DFT results

- amorphous multicomponent oxide with In, Ga and Zn cations in a mole ratio of 5:1:6, O atom (neighbours Zn at 1.90 Å (which has 3 O), Zn at 1.95 Å (4 O), Zn at 1.98 Å (4 O), Zn at 2.09 Å (4 O); 2.61 Å from the defect) at an O vacancy (charge +2; the missing O was bonded to 2 In and 2 Zn; nearest metals Zn at 2.1 Å, In at 2.2 Å, In at 2.6 Å, Zn at 2.8 Å and Zn at 3.1 Å): DFT (r2SCAN) (remark: such values missed their lab check; a learned potential made the glass) ¹⁷O quadrupolar coupling constant C_Q -2.14 MHz, EFG tensor asymmetry 0.05
- O-deficient site (V_O) with 2 H added, close to the a-HfO<sub>2</sub>/a-SiO<sub>2</sub> interface, 5.5 Å into the a-SiO<sub>2</sub> from interface 1: HISS (remark: one site in one model; not checked against measurements) binding energy of 2 H relative to free atoms (positive = bound), in charge state +1 before and after 4.12 eV, binding energy of 2 H relative to free atoms (positive = bound), in charge state 0 before and after 4.42 eV, total binding energy with respect to 2 isolated H atoms (positive = stable), Fermi level at the a-HfO<sub>2</sub> conduction band edge 4.42 eV
- SiCl<sub>2</sub>* → SiCl* + Cl* on F-precovered, Si-terminated Mo<sub>3</sub>Si(110) (14.8 F/nm²), surface cell area 1.35 nm²: r²SCAN+rVV10//rev-vdW-DF2 (remark: the same calculation in rev-vdW-DF2 missed its lab check on clean surfaces' barriers; the layer has a lower arrangement that the search missed; the barrier may be too high, as the path starts above the reactants' lowest state; the surface itself rearranges; counts from the reactant's rearranged layer; the top may be too high, as its layer is in a higher form than the reactant's; may include a further rebuilding of the surface; only an estimate, as no saddle converged) transition-state energy relative to that on the clean surface, both referenced to the gas phase 1.33 eV
- wurtzite GaN with Zn on 25% of the cation sites and Ge on 25% of the cation sites, stress-free, one quasi-random Ga24Zn12Ge12N48 cell: DFT (LDA) (remark: not checked against measurements) v<sub>L</sub> along c at constant D 7.91 km s⁻¹
- β-Si<sub>3</sub>N<sub>4</sub> (0001) with surface densities of 6.0 nm⁻² for OH and 6.0 nm⁻² for NH, C atom (in C12H33N4Zr; bonded to 3 H and N; C-N 1.45 Å) of reacted Zr(NEtMe)4 (turned into C12H33N4Zr (with H from the slab, on O)), surface coverage 0.67 nm⁻²: r²SCAN ΔSCF on r²SCAN+rVV10 geometries (remark: its lab check passed, but had no case like this; the surface is metastable, as it has a lower form; other products may be lower) E<sub>B</sub>(C 1s) (adsorbate-free surface E<sub>vac</sub> = 0, calibrated to one experimental line) 290.53 eV
- one F atom replacing one O atom in amorphous In-Ga-Zn oxide (In:Ga:Zn atomic ratio 2:1:1), O site, first coordination shell in the undefected structure: 3 In at 2.02, 2.06, 2.12 Å: hybrid DFT (HSE06) (remark: a learned potential made the glass; not checked against measurements; one site in one model) Fermi level, counted upwards from the conduction band minimum, at which the ion takes two electrons and parts into a neutral O vacancy and a distant ion (charge +1) 0.56 eV
- wurtzite AlN (No. 186), defect pair of Al-site Sc and Al-site Y (Sc<sub>Al</sub>–Y<sub>Al</sub>), charge 0, atom: Y with 5 N at 2.16 to 2.99 Å, part of the defect: HSE06 ΔSCF on r²SCAN geometries (remark: such values missed their lab check, which had only other elements) Y 3d BE shift referenced to the yttrium-on-aluminum defect with charge 0 -0.03 eV
- OH⁻-induced rupture of the Ge–Ge bond in the model germanium cluster Ge(GeH<sub>3</sub>)<sub>2</sub>(OH)-GeH<sub>3</sub> in water with N(CH<sub>3</sub>)<sub>4</sub>⁺ present, 3 extra explicit H2O, [preassociated etchant] = 1 M, direct route, no adduct: r²SCAN-D4/SMD//B3LYP-D4 (remark: this method missed its lab check) free energy of the pre-reaction complex with respect to the isolated reactants at 25 °C -3.1 kJ/mol, ΔG of the intermediate vs. separated reactants (bond broken, new group bound to the center, 25 °C) 49.0 kJ/mol, G(TS2) − G(separated reactants) for H transfer at 25 °C 63.4 kJ/mol, free energy of the product complex with respect to the isolated reactants at 25 °C 10.7 kJ/mol
- adsorbate-free hexagonal La<sub>2</sub>O<sub>3</sub>(0001), surface O atom (bonded to 3 La, and to C of the adsorbate; 0.5 Å above the adsorbate-free surface's top heavy atom) beside intact adsorbed acetic acid, surface coverage 0.83 nm⁻²: PBEsol ΔSCF on r²SCAN+rVV10 geometries (remark: its lab check passed, but had no case like this; the substrate's O line converged slowly; at best metastable, as a reacted form is lower; a little less sure, as it converged slowly) O 1s binding energy shift relative to the substrate peak 1.93 eV
- amorphous multicomponent oxide with In, Ga and Zn cations in a mole ratio of 1:4:1, O atom (bonded to 3 Ga; 3.39 Å from the defect) at an O vacancy holding two H (charge 0; as two H on metals; the missing O was bonded to 2 Ga and 1 Zn; nearest metals Ga at 1.8 Å, Ga at 2.4 Å, Zn at 2.6 Å, Ga at 3.0 Å and Ga at 3.6 Å): LAK on r²SCAN geometries (remark: such values missed their lab check; a learned potential made the glass; includes a lasting rearrangement of the glass) ¹⁷O quadrupolar coupling constant C_Q 5.41 MHz
- gas-phase reaction Mo(MeCp)(CO)(NO) + C6H5OH → MoH(OC6H5)(MeCp)(CO)(NO), second reactant: a molecular model of a phenolic hydroxyl; surface modeled: an oxidised carbon mask, or a resist: ωB97X-D3(BJ) atomic charge of Mo in the first reactant from Hirshfeld population analysis 0.43 e, R_H–O (reacting bond in reactant 2) 0.96 Å, Mayer bond order of the reacting H-O bond in the second reactant 0.96
- N_O near the a-HfO<sub>2</sub>/a-In<sub>3</sub>GaZn<sub>2</sub>O<sub>8</sub> interface, 2.6 Å into the amorphous In3GaZn2O8 from interface 1, at a site bonded to 3 In + 1 Zn, Fermi level at the VBM of amorphous In3GaZn2O8, against N2 molecules and O2 molecules: HISS (remark: one site in one model; includes a wider rearrangement of the stack; not checked against measurements) E<sub>f</sub> (q = +2) 0.88 eV, E<sub>f</sub> (q = +1) 2.86 eV
- amorphous InGaZnO<sub>4</sub> network, reaction Zn-O + H2S → Zn-SH + H-O of one molecule with one Zn-O bond, at one 2 Å bond picked for a low transition state, with the attacked Zn bonded to 4 O, and the leaving O to 1 Ga, 2 Zn and 1 In at angles of 111°, 120° and 122° to the bond, with the molecule beside it, before it reacts: r²SCAN+rVV10 (remark: a learned potential made the glass; other bonds change too) attacked-Zn Bader charge 1.28 e, net atomic charge of the leaving O from Bader analysis -1.26 e, atoms-in-molecules (AIM) net charge of the molecule's sulfur -0.03 e, partial charge (Bader) on the transferred H 0.04 e
- near-interface Si dangling bond with three Si back-bonds at Si<sub>2</sub>N<sub>2</sub>O/Si(001), 1.0 Å into the Si from interface 2, total charge 0, reaction: Si• + H2O → Si-OH + H: RPBE (remark: one path at one site in one model; the bonds that change differ from those named; the released atom ends up bonded, not free; not checked against measurements) E<sub>TS</sub> relative to neutral DB + H<sub>2</sub>O(g) 1.77 eV, energy change from the isolated neutral dangling bond and gaseous H<sub>2</sub>O to the final state 0.75 eV
- non-crystalline In-Ga oxide of metal composition In:Ga = 1:2, O atom (bonded to 1 In and 2 Ga; 3.46 Å from the defect) at interstitial H (charge -1; as H on metal; nearest metals Ga at 1.5 Å, Ga at 2.8 Å, Ga at 3.0 Å, Ga at 3.3 Å and In at 3.4 Å): DFT (r2SCAN) (remark: such values missed their lab check; a learned potential made the glass; usually not the lowest form at this charge) ¹⁷O quadrupolar coupling constant C_Q 4.70 MHz, EFG tensor asymmetry 0.81
- non-crystalline Ga-Zn oxide of metal composition Ga:Zn = 5:1, Ga atom (bonded to 5 O; 3.23 Å from the defect) at interstitial H (charge -1; as H on metal; nearest metals Ga at 1.7 Å, Zn at 1.7 Å, Ga at 3.0 Å, Ga at 3.1 Å and Ga at 3.2 Å): LAK on r²SCAN geometries (remark: such values missed their lab check; a learned potential made the glass; usually not the lowest form at this charge; includes a lasting rearrangement of the glass) ⁷¹Ga quadrupole coupling constant (C_Q) -12.5 MHz
- reaction of adsorbed NH<sub>3</sub> with adsorbed bromine to form adsorbed NH<sub>2</sub> and adsorbed HBr on Mo/Si-terminated tetragonal MoSi<sub>2</sub>(110): rev-vdW-DF2 (remark: not checked against measurements) reaction energy at infinite separation of the adsorbed species 1.33 eV
- amorphous multicomponent oxide with In, Ga and Zn cations in a mole ratio of 2:3:1, Ga atom (bonded to 5 O; 2.53 Å from the defect) at interstitial H (charge +1; as a hydroxyl; nearest metals Zn at 2.3 Å, Zn at 2.4 Å, Ga at 2.4 Å, Ga at 2.5 Å and In at 3.0 Å): DFT (r2SCAN) (remark: such values missed their lab check; a learned potential made the glass) ⁷¹Ga quadrupole coupling constant (C_Q) 21.4 MHz, EFG tensor asymmetry 0.74
- HF-mediated Si–O bond scission in the SiO<sub>2</sub> model cluster Si(OH)<sub>3</sub>-OSi(OH)<sub>3</sub> in water, with 1 additional explicit H₂O, etchant 1 mol/L, alternative associative mechanism, not the lowest-barrier path found: r²SCAN-D4/SMD//B3LYP-D4 (remark: this method missed its lab check) largest free energy barrier at 25 °C measured from the reactants or any preceding minimum 64.1 kJ/mol
- bare Si(100) in the p(2×2) buckled-dimer reconstruction, Mg atom (in C5H5Mg; bonded to 5 C, and to 2 Si of the surface) of the adsorbed product of the step MgCp2 → Mg(C5H5)* + C5H5*, surface coverage 0.85 nm⁻²: r²SCAN on r²SCAN+rVV10 geometries (remark: the product may have lower forms) ground-state QTAIM charge of Mg 1.56 e, Bader charge of Mg with the core hole (hole charge included) 1.50 e, extra electrons in the adsorbate's Bader volumes with the core hole relative to the ground state (overestimate of charge transfer) 0.75
- Fd-3m diamond doped to a level of 1.4×10²¹/cm³ by replacing 0.781% of its C with Te, ordered doping, neutral 3m-symmetry centers, lattice parameters constrained to undoped r2SCAN values, excluding spin-orbit coupling: DFT (r2SCAN) (remark: not checked against measurements; another form is close in energy, and other methods may prefer it) doped-to-undoped conduction band velocity ratio at the filling level for one electron per dopant, corrected for supercell band folding 0.90, Bloch spectral weight of the unfolded CB where E<sub>F</sub> would lie if each dopant donated one electron 66 %, relative Te weight in conduction-band states at the one-electron-per-dopant filling level 15 %, projected weight of the undoped conduction band on the atom to be replaced, at the level one electron per dopant would reach 0.8 %
- amorphous multicomponent oxide with In, Ga and Zn cations in a mole ratio of 1:2:1, O atom (bonded to 1 In and 2 Ga at 1.82 to 2.32 Å), pristine, quenched model 7: HSE06 on r²SCAN geometries (remark: such values missed their lab check; a learned potential made the glass) ¹⁷O quadrupolar coupling constant C_Q 6.02 MHz
- Ni(PF<sub>3</sub>)<sub>2</sub> dissociation into Ni(PF<sub>3</sub>) and PF<sub>3</sub> on the Ni-terminated (100) surface of δ-Ni<sub>2</sub>Si (lattice axes b < a < c): r²SCAN+rVV10//rev-vdW-DF2 (remark: this method puts whole depositions too far uphill) reaction energy at infinite separation of the adsorbed species -0.89 eV
- 1L-WSe<sub>2</sub>, one impact of a neutral 15 eV Ar atom, θ = 0°, impact parameters 0.51 Å to the topmost Se and 1.48 Å to W 1.7 Å below the top, T = 0 K, depth z positive into the slab from the highest host atom, z < 0 above it: r²SCAN molecular dynamics (remark: one trajectory, not a mean) depth coordinate of the projectile at time 56.8 fs -1.73 Å, depth coordinate of the projectile at time 71.9 fs -2.19 Å, depth coordinate of the projectile at time 86.4 fs -2.71 Å, depth coordinate of the projectile at time 100.4 fs -3.25 Å, depth coordinate of the projectile at time 114.4 fs -3.79 Å